Computed values

* WN2 (P6422), (11-20) surface, 6.8 Å film: r2SCAN+D3(BJ) WF 5.19 eV
* Ta4W (I4/m), (100) surface, 10.9 Å film: r2SCAN+SOC WF 4.06 eV
* (110) Hf2NiTi surface (P4/mmm), thickness t = 8.8 Å: r2SCAN WF 3.85 eV
* (100) HfScSn surface (P4/nmm), thickness t = 8.4 Å: HSE06 WF 3.81 eV
* (001) CaIn2Pd surface (Cmcm), thickness t = 3.9 Å: vdW-DF3-opt1 WF 3.85 eV
* BaLa3, (11-20) film, about 11 Å thick, with Sr for the outermost Ba: PBEsol WF 2.78 eV
* (101) Ge3La2O2Sc4 surface (I4/mmm), thickness t = 8.4 Å: r2SCAN+rVV10 WF 2.72 eV
* NbPd2Pt4, slab cut parallel to the (110) plane, film thickness ~11 Å, plane indexed on the ordered lattice, Ni replacing the outermost Pd atoms: HSE06 WF 5.17 eV
* (100) RuSc2Zn4 surface (P4/nmm), thickness t = 6.7 Å: PBEsol WF 4.04 eV
* (001) Au5Cu6Pt surface (Immm), thickness t = 17.7 Å: r2SCAN WF 4.87 eV
* Ta3Nb8 (C2/m), (001) surface, 6.2 Å film: SOGGA WF 3.76 eV
* (11-20) AlGa2Ni2 surface (P-3m1), thickness t = 6.0 Å: HSE06 WF 4.74 eV